Task: estimate the HSE06 on r2SCAN geometries result for a Ga atom (bonded to 4 O; 2.48 Å from the defect) at interstitial H (charge +1; as a hydroxyl; nearest metals Ga at 2.3 Å, Ga at 2.5 Å, Zn at 2.6 Å, Ga at 2.6 Å and Zn at 3.1 Å) in amorphous Ga-Zn-O with Ga:Zn = 5:1 (remark: such values missed their lab check; a learned potential made the glass).
Answer: C_Q (e²qQ/h) of ⁷¹Ga -11.6 MHz